First-principles data

Task: estimate the HISS result for oxygen vacancy with incorporated hydrogen near the interface between amorphous HfO2 and the amorphous SiO2 beneath it (distance from interface 1 into the amorphous SiO2: 0.8 Å) (remark: one site in one model; the passivant doesn't stay bonded at the defect; the same calculation in HSE06 missed its lab check).
Answer: transition level above valence band of amorphous HfO2 (+3/+1) 2.47 eV

Task: estimate the r²SCAN result for missing O atom with 2 H atoms added, near the boundary of amorphous HfO2 on amorphous Al2O3 (distance from interface 1 into the amorphous Al2O3: 0.1 Å) (remark: one site in one model; a metastable level in HSE06; the same calculation in HSE06 missed its lab check).
Answer: transition level above valence band of amorphous HfO2 (+1/0) 1.51 eV